{"formula": "Mg3ScAg4", "sg": "Im-3m", "xc": "LDA", "total DOS at the Fermi energy [states/eV per atom]": 0.640}